Computed values

Task: estimate the r2SCAN meta-GGA result for SrMg2V2O8 [#110].
Answer: upper limit of the phonon spectrum 954 cm⁻¹, average phonon frequency ⟨ω⟩ 397 cm⁻¹, Debye temperature from the first moment of the phonon density of states 761 K, width of the widest forbidden frequency range between phonon bands 262 cm⁻¹, zero-point energy correction 73.8 meV per atom and specific heat capacity at constant volume cV (T = 298 K) 0.647 kJ/(kg K)

Task: estimate the r2SCAN+U result for La2CoGeO6 [#14].
Answer: mean vibrational wavenumber of the La sublattice 131 cm⁻¹, mean vibrational wavenumber of the Co sublattice 219 cm⁻¹, mean vibrational wavenumber of the Ge sublattice 281 cm⁻¹ and mean vibrational wavenumber of the O sublattice 402 cm⁻¹

Task: estimate the r2SCAN + spin-orbit coupling result for pyrochlore Ca2Sb2O7 (remark: The undoped crystal's own electrons and holes change the coefficient by 10 μV/K or more up to 10¹⁹ per cm³ at 600 K and up to 10²⁰ at 900 K, and the second set's often at heavier doping and lower temperature too. Those values, of which some even have their sign reversed, hang on the gap, and on giving electrons and holes the same relaxation time. r2SCAN usually makes a gap too narrow. HSE06 gives these bands a gap of 1.44 eV).
Answer: intrinsic electron or hole concentration at 600 K 5.3e+17 cm^-3 and intrinsic electron or hole concentration at 900 K 6e+18 cm^-3

Task: estimate the r2SCAN+U+rVV10 result for Ra2MnCl6 [#14].
Answer: Ra root mean square displacement (1D RMSD) at 0 K 0.038 Å, Mn root mean square displacement (1D RMSD) at 0 K 0.052 Å and Cl root mean square displacement (1D RMSD) at 0 K 0.062 Å

Q: What does r2SCAN meta-GGA give for Y6Al2SiS14 [#143] (evaluated at temperature T = 600 K)?
A: The lattice contribution to the thermal conductivity parallel to a is 1.0 W m⁻¹ K⁻¹, the κph ∥ b is 1.0 W m⁻¹ K⁻¹ and the phonon thermal conductivity parallel to c is 1.1 W m⁻¹ K⁻¹.

Q: What does HSE06 + spin-orbit coupling give for valence-band holes in Sr(OH)I [#62]?
A: The absolute Seebeck coefficient S(T = 900 K) at doping level N = 1e+18 cm⁻³ is 775 uV/K, the absolute Seebeck coefficient S(T = 900 K) at doping level N = 1e+19 cm⁻³ is 576 uV/K, the absolute Seebeck coefficient S(T = 900 K) at doping level N = 1e+20 cm⁻³ is 378 uV/K and the absolute Seebeck coefficient S(T = 900 K) at doping level N = 1e+21 cm⁻³ is 184 uV/K.

Task: estimate the r2SCAN meta-GGA result for AgZnVO4 [#82].
Answer: stiffness coefficient c11 80.0 GPa, stiffness coefficient c12 48.8 GPa, stiffness coefficient c13 59.7 GPa, stiffness coefficient c33 82.8 GPa, stiffness coefficient c44 16.7 GPa and stiffness coefficient c66 16.1 GPa

Q: What does r2SCAN + spin-orbit coupling give for conduction-band electrons in Ag2BeSnTe4 [#121] (remark: The undoped crystal's own electrons and holes change the coefficient by 10 μV/K or more up to 10²⁰ per cm³ at 300 K, up to 10²⁰ at 600 K and up to 10²⁰ at 900 K, and the second set's often at heavier doping and lower temperature too. Those values hang on the overlap, and on giving electrons and holes the same relaxation time. r2SCAN can close a real gap)?
A: The absolute Seebeck coefficient S(T = 900 K) at doping level N = 1e+18 cm⁻³ is -10 uV/K, the absolute Seebeck coefficient S(T = 900 K) at doping level N = 1e+19 cm⁻³ is -13 uV/K, the absolute Seebeck coefficient S(T = 900 K) at doping level N = 1e+20 cm⁻³ is -44 uV/K and the absolute Seebeck coefficient S(T = 900 K) at doping level N = 1e+21 cm⁻³ is -82 uV/K.